zinc-blende GaAs (F-43m), Ga on As's site next to Zn on Ga's site, charge -1, atom: As with 1 Zn at 2.39 Å and 3 Ga at 2.44 to 2.46 Å, 2.4 Å from the defect; HSE06 ΔSCF on r²SCAN geometries (remark: such values missed their lab check; one k-point can split like atoms by about 0.3 eV); As 3d binding energy shift with respect to the pristine bulk: -0.35 eV